Computed values

crystal; space group; method; formation energy [eV per atom]
K5Ag2Se2Cl3; I4/mmm; rev-vdW-DF2; -1.40